Computed values

* Ba$_{2}$Ga$_{7}$Sn in P-4m2, neutral Ba-site vacancy (V$_{\mathrm{Ba}}$), 30-atom cell, from the pure elements: DFT-PBEsol formation energy 3.08 eV
* Pt$_{5}$PdTe$_{12}$ in C2/m, neutral Te-site vacancy (V$_{\mathrm{Te}}$) (site 3 of 4), 36-atom cell, from the pure elements: rVV10 formation energy 1.65 eV
* Ti7WCu8 in Amm2, neutral Ti vacancy (site 2 of 5), 32-atom cell, from the pure elements: OFR2 (remark: doubtful: it includes the strain energy of another functional's geometry) formation energy 3.17 eV
* La$_{4}$In$_{2}$O in I4/mmm, neutral La-site vacancy (V$_{\mathrm{La}}$) (next to 2 O), 35-atom cell, from the pure elements: MACE-MPA-0 (machine-learned potential) formation energy 1.18 eV
* ScCu$_{6}$O$_{8}$ in Fm-3m, neutral Sc interstitial (Sc$_{\mathrm{i}}$), 30-atom cell, from the pure elements: mBEEF (remark: doubtful: it includes the strain energy of another functional's geometry) formation energy -3.31 eV
* SnGe$_{4}$S$_{2}$Te$_{3}$ in Cm, neutral S antisite on the Ge site (S$_{\mathrm{Ge}}$) (site 1 of 4), 30-atom cell, from the pure elements: DFT-PBEsol formation energy 1.23 eV
* ZrMo$_{2}$N$_{3}$ in P6$_{3}$/mcm, neutral Mo antisite on the Zr site (Mo$_{\mathrm{Zr}}$), 36-atom cell, from the pure elements: DFT (r2SCAN) formation energy 1.72 eV
* Hf$_{3}$ZrSe$_{7}$Te in P3m1, neutral Hf-site vacancy (V$_{\mathrm{Hf}}$) (site 2 of 3), 36-atom cell, from the pure elements: DFT (r2SCAN) (remark: doubtful: it includes the strain energy of another functional's geometry) formation energy 8.12 eV
* W$_{8}$Mo in I4/mmm, neutral W-site vacancy (V$_{\mathrm{W}}$) (next to 2 Mo and 6 W), 27-atom cell, W-rich: hybrid DFT (HSE06) (remark: doubtful: it includes the strain energy of another functional's geometry) formation energy 4.30 eV
* CsRu$_{2}$As$_{2}$ in I4/mmm, neutral Ru interstitial (Ru$_{\mathrm{i}}$), 25-atom cell, from the pure elements: DFT-PBEsol formation energy 2.92 eV
* Mn$_{7}$Fe in Fm-3m, neutral Fe-site vacancy (V$_{\mathrm{Fe}}$), 32-atom cell, Mn-rich: DFT (r2SCAN) (remark: doubtful) formation energy 2.77 eV
* GeSe$_{2}$ in I-42d, neutral Se antisite on the Ge site (Se$_{\mathrm{Ge}}$), 30-atom cell, Ge-rich: DFT (r2SCAN) formation energy 2.96 eV
* TiV2Ru in F-43m, neutral V-on-Ti antisite, 32-atom cell, from the pure elements: PET-OMAD-S (machine-learned potential) formation energy -0.04 eV
* TaPt in Pmma, neutral Pt antisite on the Ta site (Pt$_{\mathrm{Ta}}$) (site 1 of 2), 24-atom cell, Ta-rich: DFT (r2SCAN) formation energy 1.88 eV
* TaNb$_{4}$VC$_{3}$ in P3m1, neutral Ta antisite on the vanadium site (Ta$_{\mathrm{V}}$), 36-atom cell, from the pure elements: r²SCAN+SOC (remark: doubtful: it includes the strain energy of another functional's geometry) formation energy -0.40 eV
* Pd$_{2}$P in P31m, neutral Pd-site vacancy (V$_{\mathrm{Pd}}$) (4-fold site), 27-atom cell, P-rich: DFT (r2SCAN) formation energy 0.07 eV